Task: estimate the r2SCAN+rVV10 result for the (010) facet of MnCoY2O6 in P2_1/c (5.6 Å thick).
Answer: E_vac − E_CBM 4.74 eV

Q: What does HSE06 give for the (100) facet of K2Rb2OBr2 in I4/mmm (10.3 Å thick)?
A: The E_vac − E_CBM is 1.33 eV.

Q: What does PBEsol give for the (110) facet of ordered Hf0.5Ti0.5Se2 in Imma (10.3 Å thick)?
A: The E_vac − E_CBM is 5.31 eV.

Task: estimate the HSE03 result for the (11-20) facet of AlRbPH in P6_3mc (9.9 Å thick).
Answer: E_vac − E_CBM 1.55 eV

Q: What does HISS+SOC give for a thin (100)-oriented layer of TiSrN2 (approx. thickness 10 Å, Ge instead of the outermost Ti)?
A: The E_vac − E_CBM is 2.47 eV.

Q: What does LDA give for the (010) facet of BiCaO2Cl in P2_1/m (10.2 Å thick)?
A: The E_vac − E_CBM is 2.81 eV.

Q: What does HSE06 give for the (11-20) facet of SnMgO3 in R3c (7.9 Å thick)?
A: The E_vac − E_CBM is 5.03 eV.

Task: estimate the HSE06 result for the (110) facet of BaKSb in F-43m (11.5 Å thick).
Answer: E_vac − E_CBM 2.01 eV

Q: What does PBEsol give for the (110) surface of La3AuS6 in P-1 (10.7 Å film) (remark: doubtful: the cells may differ in a second way, such as a distortion that only some of them made, so their differences needn't come from the stated change)?
A: The E_vac − E_CBM is 4.57 eV.

Q: What does LDA give for the (100) surface of La2PdO2 in I4/mmm (7.9 Å film)?
A: The E_vac − E_CBM is 2.64 eV.

Q: What does PBEsol give for the (010) surface of Y2CrMnO6 in P21/c (8.5 Å film) (remark: not the ground state)?
A: The E_vac − E_CBM is 3.68 eV.

Q: What does PBEsol give for the (101) facet of AgRaPoF in P4/nmm (8.4 Å thick)?
A: The E_vac − E_CBM is 2.23 eV.